DFT results

α-cristobalite SiO2(101) with 4.9 OCH3 per nm², recoil ejection of O(CH3) from the surface, kick along the outward normal to the group O(CH3) as a whole, which has 1 O-Si bond to the surface and whose O lies 1.83 Å below the highest atom, 1.63 nm² cell at 0 K, one trajectory after a recoil of 7.224 eV | r2SCAN molecular dynamics | O(CH3) center-of-mass kinetic energy along the surface normal at 7.94 fs 5.43 eV | O(CH3) center-of-mass kinetic energy along the surface normal at 18.71 fs 2.96 eV | O(CH3) center-of-mass kinetic energy along the surface normal at 32.19 fs 1.23 eV | O(CH3) center-of-mass kinetic energy along the surface normal at 54.69 fs 0.52 eV | O(CH3) center-of-mass kinetic energy along the surface normal at 89.19 fs 0.25 eV | O(CH3) center-of-mass kinetic energy along the surface normal at 132.69 fs 0.19 eV